We ran r2SCAN ΔSCF on the phosphorus–nitrogen complex (P_Si–N_O) in hafnon (hafnium(IV) silicate) (charge 0, atom: Hf with 1 N at 2.11 Å and 7 O at 2.12 to 2.30 Å, 2.1 Å from the defect) (remark: such values missed their lab check, which had only other elements; the frozen core may make Hf's shifts 10 to 20% too large) and found that its Hf 4f XPS chemical shift relative to the defect-free host is -0.42 eV, its Hf 4f initial-state CLS vs. defect-free bulk is -0.34 eV and its final-state term of the Hf 4f CLS (referenced to the defect-free bulk) is -0.08 eV.

We ran HSE06 ΔSCF on a Hf atom (bonded to 5 O at 2.00 to 2.07 Å; 2.7 Å from the defect's centre; 2.1 Å into the amorphous HfO2 from the SiO2/HfO2 interface nearest the channel's lower face) at interstitial H (charge +1; 2.4 Å into the amorphous HfO2 from the SiO2/HfO2 interface nearest the channel's lower face) in a stack of HfO2-on-SiO2 dielectric stack on the (110) surface of silicon (remark: atoms' shifts narrowly missed their lab check; one small model of the interface; a final state kept from drawing electrons into an empty level; the frozen core made Hf's shifts 21% too large in test molecules) and found that its Hf 4f core-level shift with respect to the mean binding energy in the interior of a-HfO2 without the defect is 0.37 eV.